AuNb2Te4 (C2/m) by r2SCAN+rVV10 -> number of 5p electrons per tellurium atom in filled states 4.2, occupied Te 5p band center relative to the Fermi level -3.41 eV
Au2Bi3 (C2/c) by r2SCAN+rVV10 -> number of 5d electrons per gold atom in filled states 9.6, occupied Au 5d band center relative to the Fermi level -4.95 eV, number of 6s electrons per bismuth atom in filled states 1.9, occupied Bi 6s band center relative to the Fermi level -10.99 eV, number of 6p electrons per bismuth atom in filled states 3.2, occupied Bi 6p band center relative to the Fermi level -3.03 eV
ordered Ta0.5Nb0.5Zn2 (F-43m) by r2SCAN -> number of 5d electrons per tantalum atom in filled states 4.5, occupied Ta 5d band center relative to the Fermi level -1.60 eV, number of 4d electrons per niobium atom in filled states 4.8, occupied Nb 4d band center relative to the Fermi level -1.61 eV, number of 3d electrons per zinc atom in filled states 9.9, occupied Zn 3d band center relative to the Fermi level -7.53 eV
Na2Ca3PbO6 (C2/m) by r2SCAN -> number of 6s electrons per lead atom in filled states 1.1, band center ε_6s − E_VBM of occupied Pb states -6.52 eV, number of 6p electrons per lead atom in filled states 1.0, band center ε_6p − E_VBM of occupied Pb states -2.53 eV, number of 2p electrons per oxygen atom in filled states 5.2, band center ε_2p − E_VBM of occupied O states -1.01 eV
BaDy2NiO5 (Immm) by r2SCAN+U -> number of 2p electrons per oxygen atom in filled states 5.1, band center ε_2p − E_VBM of occupied O states -2.49 eV
Mn3Ge (Pmmn) by r2SCAN -> number of 3d electrons per manganese atom in filled states 5.7, occupied Mn 3d band center relative to the Fermi level -2.92 eV, number of 4s electrons per germanium atom in filled states 1.5, occupied Ge 4s band center relative to the Fermi level -9.76 eV, number of 4p electrons per germanium atom in filled states 3.5, occupied Ge 4p band center relative to the Fermi level -4.09 eV
ThCu6 (Pnma) by r2SCAN -> number of 6d electrons per thorium atom in filled states 3.4, occupied Th 6d band center relative to the Fermi level -2.96 eV, number of 5f electrons per thorium atom in filled states 0.6, occupied Th 5f band center relative to the Fermi level -2.22 eV, number of 3d electrons per copper atom in filled states 9.7, occupied Cu 3d band center relative to the Fermi level -3.19 eV
LaRu2B2 (Fddd) by r2SCAN -> number of 2p electrons per boron atom in filled states 2.3, occupied B 2p band center relative to the Fermi level -3.12 eV
CaNiSc4O8 (R3m) by r2SCAN+U -> number of 3d electrons per nickel atom in filled states 8.2, band center ε_3d − E_VBM of occupied Ni states -2.29 eV, number of 3d electrons per scandium atom in filled states 1.2, band center ε_3d − E_VBM of occupied Sc states -2.63 eV, number of 2p electrons per oxygen atom in filled states 5.1, band center ε_2p − E_VBM of occupied O states -2.11 eV
CsRbSe (Pnma) by r2SCAN+rVV10 -> number of 5p electrons per cesium atom in filled states 6.0, band center ε_5p − E_VBM of occupied Cs states -8.52 eV, number of 4p electrons per rubidium atom in filled states 6.0, band center ε_4p − E_VBM of occupied Rb states -10.87 eV, number of 4p electrons per selenium atom in filled states 5.4, band center ε_4p − E_VBM of occupied Se states -0.37 eV
NaYbNiWO6 (P21) by r2SCAN+U -> number of 5d electrons per ytterbium atom in filled states 1.1, band center ε_5d − E_VBM of occupied Yb states -3.31 eV, number of 4f electrons per ytterbium atom in filled states 13, band center ε_4f − E_VBM of occupied Yb states -1.39 eV, number of 3d electrons per nickel atom in filled states 8.2, band center ε_3d − E_VBM of occupied Ni states -2.45 eV
La2Ir3PtAs4 (P-4m2) by r2SCAN -> number of 5d electrons per lanthanum atom in filled states 2.2, occupied La 5d band center relative to the Fermi level -2.95 eV, number of 4f electrons per lanthanum atom in filled states 0.2, occupied La 4f band center relative to the Fermi level -1.95 eV, number of 5d electrons per iridium atom in filled states 7.9, occupied Ir 5d band center relative to the Fermi level -3.14 eV
Ti3NiPt2GaAl2 (Amm2) by r2SCAN -> number of 4s electrons per gallium atom in filled states 1.2, occupied Ga 4s band center relative to the Fermi level -7.26 eV, number of 4p electrons per gallium atom in filled states 2.6, occupied Ga 4p band center relative to the Fermi level -3.53 eV, number of 3p electrons per aluminum atom in filled states 2.5, occupied Al 3p band center relative to the Fermi level -3.52 eV
RbLaZnSe3 (Cmcm) by r2SCAN+rVV10 -> number of 4p electrons per rubidium atom in filled states 6.0, band center ε_4p − E_VBM of occupied Rb states -10.12 eV, number of 5d electrons per lanthanum atom in filled states 1.8, number of 4f electrons per lanthanum atom in filled states 0.2, band center ε_4f − E_VBM of occupied La states -0.74 eV, number of 3d electrons per zinc atom in filled states 10
Ba2MgPtAu (P4/nmm) by r2SCAN -> number of 5p electrons per barium atom in filled states 6.0, occupied Ba 5p band center relative to the Fermi level -13.91 eV, number of 5d electrons per platinum atom in filled states 9.6, occupied Pt 5d band center relative to the Fermi level -2.62 eV, number of 5d electrons per gold atom in filled states 9.9, occupied Au 5d band center relative to the Fermi level -4.82 eV
C11H13FO4 (C2) by r2SCAN+rVV10 -> number of 2p electrons per fluorine atom in filled states 5.3, band center ε_2p − E_VBM of occupied F states -5.67 eV